Crystal  Space group  System  Functional  Remark  Result
Ni₂ZnCa₂  Immm, No. 71  under biaxial strain of +1.6% in the (100) plane, other dimensions fixed  HSEsol  -  theoretical VBM–CBM gap 0.00 eV
SnGaK  P6₃/mmc, No. 194  -  BEEF-vdW  doubtful: the smearing may have much effect on the result  shear modulus (VRH average) 14.18 GPa; Young's modulus (Voigt–Reuss–Hill average) 34.73 GPa; single-crystal elastic constant C11 63.85 GPa
ordered Sn₀.₁₂₅Ge₀.₇₅Si₀.₁₂₅  I4̄, No. 82  +2% isotropic strain within the (001) plane  DFT (r2SCAN)  doubtful: the gap is so narrow that the bands may be crossed or inverted  theoretical VBM–CBM gap 0.10 eV
Hg₃NCl₃  Pm, No. 6  -  DFT-PBEsol  -  bulk modulus B0 31 GPa
In₂CuPdAu₂  C2, No. 5  -  DFT (r2SCAN)  without LO-TO splitting  highest-frequency Γ mode without LO–TO splitting 230 cm^-1
Ag3As11  Cm  -  hybrid DFT (HSE06)  -  theoretical VBM–CBM gap 0.85 eV
ZnAu  P6̄m2, No. 187  at the lattice parameters of AuAl  mBEEF  -  density of electronic states g(E) within roughly 0.2 eV on either side of the Fermi level 0.379 states/eV per atom
rutile tin dioxide  -  +2% isotropic strain within the (100) plane  DFT (LDA)  -  strain energy 6.651 meV/atom; direction-averaged in-plane stress σip (positive for tension) 4.409 GPa
ordered In₀.₄Ga₀.₆As₀.₈Sb₀.₂  R3m, No. 160  under biaxial strain of +2% in the (0001) plane, other dimensions fixed  PET-OMAD-S (machine-learned potential)  without LO-TO splitting  highest-frequency Γ mode without LO–TO splitting 242 cm^-1
ordered Hg₀.₇₅Zn₀.₂₅Se₀.₇₅Te₀.₂₅  R3m, No. 160  -  DFT-PBEsol  -  shear modulus (VRH average) 16.29 GPa; Young's modulus (Voigt–Reuss–Hill average) 44.16 GPa; single-crystal elastic constant C11 75.18 GPa; single-crystal elastic constant C12 37.94 GPa; single-crystal elastic constant C13 36.54 GPa; single-crystal elastic constant C33 85.99 GPa
GaRuV  I4mm, No. 107  -  DFT (r2SCAN)  -  phonon contribution to the basal-plane electrical resistivity at 300 K 22.70 μΩ-cm; phonon-induced electrical resistivity in the c direction at 300 K 28.61 μΩ-cm; dimensionless electron–phonon coupling λel-ph 0.259; electron mean free path λ (300 K) 7.417 nm
PbCa₂SrTeSe₃  Pm, No. 6  -  PET-OMAD-S (machine-learned potential)  -  mean atomic volume 28.8 Å³/atom